Calculated properties

Rh-site Fe in RhCuAl$_{2}$ (#123) (dopant: Fe, 25%) was studied in PBE, where its a-axis lattice constant equals 2.988 Å, its unit cell dimension c equals 5.970 Å, its ⟨d⟩ from the doped site to its 8 NNs equals 2.531 Å and its relative change in volume per atom equals -1.768 %.

A neutral O vacancy (site 8 of 8) in Ba3Al2TiO8 (Cm) (28-atom cell, from the pure elements) was studied in SCAN (remark: doubtful: it includes the strain energy of another functional's geometry), where its defect formation enthalpy ΔH$_{f}$ equals 6.30 eV.

Ga3PN2 (Cmc21) was studied in PBE, where its theoretical E$_{g}$ equals 1.61 eV.

AgCuF$_{4}$ (#14) was studied in PBE, where its a-axis lattice constant equals 5.121 Å, its unit cell dimension b equals 5.537 Å, its unit cell dimension c equals 5.997 Å, its mass density equals 4.863 g/cc, its average distance from each atom to its closest neighbor equals 1.919 Å and its β (conventional cell) equals 96.48 deg.

Within HSE06, the (11$\bar{2}$0) surface plane of KO$_{3}$Br (#160) (film thickness 18.1 Å) is found to have an electron affinity (EA) of 1.73 eV.

ordered Ta$_{0.5}$Nb$_{1.5}$O$_{5}$ (#6) was studied in SevenNet-0+D3(BJ) (machine-learned potential) (remark: doubtful: it relaxed to a cell whose proportions differ from the given one's by over 8%), where its cell volume per atom equals 16.9 Å³ per atom.

Within PBE, a two-dimensional crystal of Sc$_{2}$InAl$_{3}$S$_{3}$Te$_{6}$ is found to have a D(E) averaged from about 0.4 eV below to about 0.4 eV above E$_{F}$ of 0.210 states/eV per atom.

Within PET-MAD-S 1.6+D3(BJ) (machine-learned potential), the (100) surface plane of perovskite lanthanum lutetium oxide (film thickness 11.8 Å) is found to have an E$_{surf}$ of 1.43 J/m².

Neutral antisite Sn on the Hf sublattice in HfSnO$_{4}$ (#65) (-0.75% biaxial strain in the (001) plane ({001} in the parent tetragonal cell), 24-atom supercell, referenced to the pure elements) was studied in SevenNet-0+D3(BJ) (machine-learned potential), where its defect formation enthalpy ΔH$_{f}$ equals 5.58 eV.

YSc3In2N6 (Pmmm) was studied in PBEsol, where its mass density equals 6.079 g/cc, its average distance from each atom to its closest neighbor equals 2.284 Å, its a-axis lattice constant equals 3.256 Å, its unit cell dimension b equals 4.655 Å, its unit cell dimension c equals 9.685 Å and its average nearest-neighbor distance around Sc (CN = 6) equals 2.304 Å.

Within PBE, the (100) surface plane of WMo$_{2}$Ni$_{2}$ (#12) (film thickness 4.0 Å) is found to have an average distance from each atom to its closest neighbor of 2.563 Å, a vertical distance between the film's topmost and bottommost nuclei of 2.314 Å and a shortest interatomic distance of 2.555 Å.

Within PBEsol, In2BiTe3 (P-3m1) (remark: without LO-TO splitting) is found to have an ω$_{max}$(Γ) of 112 1/cm.

Within SevenNet-l3i5 (machine-learned potential), beta-Sn3N4 (P63/m) is found to have an enthalpy of formation of 0.26 eV atom⁻¹.

The (11$\bar{2}$0) surface plane of 2H-copper indium oxide (film thickness 6.7 Å) was studied in PBE, where its electron affinity (EA) equals 4.46 eV.

Ga$_{3}$AsP$_{2}$ (#99) was studied in r2SCAN, where its D(E) averaged from about 0.4 eV below to about 0.4 eV above E$_{F}$ equals 0.330 states/eV per atom.

potassium hexafluoroantimonate (#132) was studied in PBEsol, where its cell volume per atom equals 16.8 Å³ per atom.

The (100) surface plane of ordered Sn$_{0.5}$Ge$_{0.5}$ (#51) (H-passivated thin film, t = 4.3 Å) was studied in PBEsol, where its surface energy referenced to the bulk and molecular H$_{2}$ equals 0.365 J/m².

A sheet of PtPBr (P3m1) (3 layers) was studied in LDA, where its theoretical minimum direct energy gap equals 1.318 eV.

The (11-20) surface of HgZnSeTe (P3m1) (8.6 Å film) was studied in PBEsol, where its E$_{surf}$ equals 0.22 J/m².

MgZnGa$_{4}$O$_{8}$ (#216) was studied in PW91, where its cell volume per atom equals 10.9 Å³ per atom.

Within LDA, neutral antisite Mn on the Te sublattice in MnBi$_{2}$Se$_{2}$Te$_{2}$ (#166) (cell size N$_{atoms}$ = 28) is found to have a theoretical energy gap between occupied and unoccupied states of 0.193 eV.

Within PET-MAD-S 1.6 (machine-learned potential), the (100) surface of TiPdAlAs (Pmn21) (3.6 Å film) is found to have an E$_{surf}$ of 1.15 J/m².

CaGaGeH (#156) was studied in PBE, where its enthalpy of formation equals -0.41 eV atom⁻¹.

Within PBEsol, a neutral missing N atom (site 6 of 6) in Ga$_{5}$AlN$_{6}$ (#8) (cell size N$_{atoms}$ = 24) is found to have an avg. 1NN radial relaxation around the defect (+ outward, − inward) of -0.069 Å and a greatest distance moved by any host atom of 0.092 Å.